An Os-for-Zr substitution (OsZr) in monoclinic zirconium dioxide (charge -3, spin 1/2, about C1 symmetry, nucleus: Zr with 7 O at 2.10 to 2.25 Å, 2.9 Å from the atom with the most spin) was studied in r2SCAN on HSE06 geometries (remark: not checked against measurements; this charge is never the stable one), where its quadrupole coupling eQVzz/h of ⁹¹Zr equals -27.5 MHz.
Within PBEsol on HSE06 geometries, a complex of a N-for-O substitution and a N-for-O substitution (NO–NO) in ordered Hf0.5Zr0.5O2 in Pc, #7 (polar orthorhombic phase, Hf and Zr in alternate (001) planes, charge +3, spin 1/2, on the O site with 2 Hf and 1 Zr at a mean 2.11 Å and the O site with 2 Hf and 2 Zr at a mean 2.19 Å, about C1 symmetry, nucleus: Zr with 5 O at 1.97 to 2.20 Å and 2 N at 2.26 to 2.42 Å, 2.42 Å from the atom with the most spin) is found to have a quadrupole coupling eQVzz/h of ⁹¹Zr of -56.5 MHz and a net spin on the atom (in its Voronoi cell) of 0.071 electrons.